Simulation summary

r2SCAN predicts that CaNbO3 (R-3m) has a density of states within about 0.4 eV of the Fermi level of 0.239 states/eV per atom.